rev-vdW-DF2 predicts that a 6-atom antimony nucleus on the surface of monolayer MoTe₂ (adsorbed without reacting with the surface) (remark: the same calculation in r2SCAN+rVV10 missed its lab check; the flat form isn't level) has an E(heaped or upright) − E(flat-lying) of -1.57 eV.

rev-vdW-DF2 predicts that a supported Bi_6 cluster on bare InP(110) (adsorbed without reacting with the surface) (remark: the same calculation in r2SCAN+rVV10 missed its lab check; the flat form isn't level) has an E(heaped or upright) − E(flat-lying) of -0.29 eV.

GGA-PBEsol gives Cu3 cluster adsorbed on the clean (001) surface of monoclinic WO₃ (adsorbed without reacting with the surface) (remark: the same calculation in r2SCAN+rVV10 missed its lab check) an E(heaped or upright) − E(flat-lying) of 0.57 eV.

GGA-PBEsol gives a cluster of 5 tin atoms on an octahedrally coordinated (1T) SnS₂ monolayer (adsorbed without reacting with the surface) (remark: the same calculation in r2SCAN+rVV10 missed its lab check) an E(heaped or upright) − E(flat-lying) of 0.13 eV.

RPBE predicts that Pt(111)-supported Sb5 cluster (adsorbed without reacting with the surface) (remark: the same calculation in r2SCAN+rVV10 missed its lab check; a larger cell may hold a lower, longer shape) has an E(heaped or upright) − E(flat-lying) of 2.14 eV.

GGA-PBEsol gives a 4-atom In cluster on bare C54-TiSi2(001) (unreacted with the surface) (remark: the same calculation in r2SCAN+rVV10 missed its lab check; the thin slab distorts; the surface is metastable, as it has a lower form) an E(heaped or upright) − E(flat-lying) of 0.77 eV.

r2SCAN+rVV10 gives a 5-atom Zn cluster on W(110), with half a layer of O in threefold hollows (2×1) (unreacted with the surface) (remark: this method missed its lab check; a larger cell may hold a lower, longer shape; the flat form isn't level) an E(heaped or upright) − E(flat-lying) of 0.34 eV.

GGA-PBEsol predicts that a 6-atom Rh cluster on α-cristobalite SiO2(101) with 4.9 NH2 per nm² (unreacted with the surface) (remark: the same calculation in r2SCAN+rVV10 missed its lab check; may include a change of the surface itself; the program warned about an electronic state; the surface is metastable, as it has a lower form; the flat form isn't level) has an E(heaped or upright) − E(flat-lying) of -0.80 eV.

r2SCAN+rVV10 gives a 5-atom tantalum cluster supported on bare β-Si₃N₄(0001) (adsorbed without reacting with the surface) (remark: this method missed its lab check; an atom lies within the surface; rests on an intact structure that is metastable against reacting with the surface; the surface is metastable, as it has a lower form; the flat form isn't level) an E(heaped or upright) − E(flat-lying) of 1.51 eV.

r2SCAN+rVV10 gives Ag_6/(2×1)-O/Mo(110) (θ_O = 0.5 ML, O at 3-fold hollow sites) (adsorbed without reacting with the surface) (remark: this method missed its lab check; a larger cell may hold a lower, longer shape; the flat form isn't level) an E(heaped or upright) − E(flat-lying) of 0.01 eV.

GGA-PBEsol predicts that a cluster of 6 Zn atoms on Si(111) with each top Si atom bonded to one CH₃ (adsorbed without reacting with the surface) (remark: the same calculation in r2SCAN+rVV10 missed its lab check; may include a change of the surface itself; a larger cell may hold a lower, longer shape) has an E(heaped or upright) − E(flat-lying) of -0.29 eV.

RPBE predicts that Rh(111)-supported Ti5 cluster (adsorbed without reacting with the surface) (remark: the same calculation in r2SCAN+rVV10 missed its lab check; a larger cell may hold a lower, longer shape) has an E(heaped or upright) − E(flat-lying) of 2.39 eV.

RPBE gives Cu(100)-supported Zn4 cluster (adsorbed without reacting with the surface) (remark: the same calculation in r2SCAN+rVV10 missed its lab check; a larger cell may hold a lower, longer shape) an E(heaped or upright) − E(flat-lying) of 0.68 eV.

r2SCAN+rVV10 gives a 4-atom niobium cluster supported on bare β-Mo₂N(001) (adsorbed without reacting with the surface) (remark: this method missed its lab check; the slab's magnetism may be an artefact) an E(heaped or upright) − E(flat-lying) of 2.43 eV.

r2SCAN+rVV10 gives a 4-atom Sn cluster on θ-TaN(0001), with a full layer of NH in the places of the next N (unreacted with the surface) (remark: this method missed its lab check; a lower flat form between the capping groups may have been missed; the program warned about an electronic state; the slab's magnetism may be an artefact; an idealized termination) an E(heaped or upright) − E(flat-lying) of -0.09 eV.

r2SCAN+rVV10 predicts that a 5-atom Bi cluster on Ir(111) (unreacted with the surface) (remark: this method missed its lab check; a larger cell may hold a lower, longer shape) has an E(heaped or upright) − E(flat-lying) of 3.36 eV.

RPBE gives a 4-atom Mn cluster on bare TaC(100) (unreacted with the surface) (remark: the same calculation in r2SCAN+rVV10 missed its lab check) an E(heaped or upright) − E(flat-lying) of 1.16 eV.

rev-vdW-DF2 gives a 6-atom Sb nanocluster on a bare rutile TiO₂(110) support (adsorbed without reacting with the surface) (remark: the same calculation in r2SCAN+rVV10 missed its lab check; depends on the slab's thickness) an E(heaped or upright) − E(flat-lying) of -0.96 eV.

GGA-PBEsol gives a 4-atom Fe cluster on bare wurtzite ZnO(10-10) (unreacted with the surface) (remark: the same calculation in r2SCAN+rVV10 missed its lab check; the flat form isn't level) an E(heaped or upright) − E(flat-lying) of 0.02 eV.

r2SCAN+rVV10 predicts that a cluster of 5 bismuth atoms on hydroxylated monoclinic HfO₂(-111) with terminal and bridging OH densities of 2.3 and 2.3 per nm² (adsorbed without reacting with the surface) (remark: this method missed its lab check; the flat form isn't level) has an E(heaped or upright) − E(flat-lying) of -1.41 eV.

rev-vdW-DF2 predicts that a cluster of 3 bismuth atoms on an octahedrally coordinated (1T) PtSe₂ monolayer (adsorbed without reacting with the surface) (remark: the same calculation in r2SCAN+rVV10 missed its lab check) has an E(heaped or upright) − E(flat-lying) of 0.82 eV.

HSE06+D3(BJ)//r2SCAN+rVV10 predicts that a supported Nb_2 cluster on bare GaAs(110) (adsorbed without reacting with the surface) (remark: the same calculation in r2SCAN+rVV10 missed its lab check; an atom lies within the surface; rests on an intact structure that is metastable against reacting with the surface) has an E(heaped or upright) − E(flat-lying) of -0.29 eV.

RPBE gives Ru(0001)-supported Mg5 cluster (adsorbed without reacting with the surface) (remark: the same calculation in r2SCAN+rVV10 missed its lab check) an E(heaped or upright) − E(flat-lying) of 0.79 eV.

GGA-PBEsol predicts that a supported Nb_5 cluster on bare MgO(100) (adsorbed without reacting with the surface) (remark: the same calculation in r2SCAN+rVV10 missed its lab check; the flat form isn't level) has an E(heaped or upright) − E(flat-lying) of -1.07 eV.

HSE06+D3(BJ)//r2SCAN+rVV10 predicts that a supported Ru_4 cluster on bare GaN(10-10) (adsorbed without reacting with the surface) (remark: the same calculation in r2SCAN+rVV10 missed its lab check; a larger cell may hold a lower, longer shape; the program warned about an electronic state; its magnetic state differs between methods) has an E(heaped or upright) − E(flat-lying) of -0.20 eV.

rev-vdW-DF2 gives Zn_4 cluster on graphene (adsorbed without reacting with the surface) (remark: the same calculation in r2SCAN+rVV10 missed its lab check) an E(heaped or upright) − E(flat-lying) of -0.31 eV.

GGA-PBEsol predicts that Ta(110)-supported Mn5 cluster (adsorbed without reacting with the surface) (remark: the same calculation in r2SCAN+rVV10 missed its lab check; its magnetic state differs between methods) has an E(heaped or upright) − E(flat-lying) of 0.96 eV.

RPBE gives Mn 5-atom cluster supported on TiN(111) with a complete O layer occupying the next layer of N sites (adsorbed without reacting with the surface) (remark: the same calculation in r2SCAN+rVV10 missed its lab check; an idealized termination) an E(heaped or upright) − E(flat-lying) of -0.41 eV.

GGA-PBEsol gives a cluster of 6 zinc atoms on an octahedrally coordinated (1T) HfS₂ monolayer (adsorbed without reacting with the surface) (remark: the same calculation in r2SCAN+rVV10 missed its lab check; a larger cell may hold a lower, longer shape) an E(heaped or upright) − E(flat-lying) of 0.29 eV.

GGA-PBEsol predicts that a supported Mn_5 cluster on bare TiC(100) (adsorbed without reacting with the surface) (remark: the same calculation in r2SCAN+rVV10 missed its lab check) has an E(heaped or upright) − E(flat-lying) of -0.28 eV.

GGA-PBEsol gives Nb_5/hydroxylated α-Al₂O₃(0001) with 15.3 μ-OH per nm² (adsorbed without reacting with the surface) (remark: the same calculation in r2SCAN+rVV10 missed its lab check; may include a change of the surface itself; rests on an intact structure that is metastable against reacting with the surface) an E(heaped or upright) − E(flat-lying) of -2.26 eV.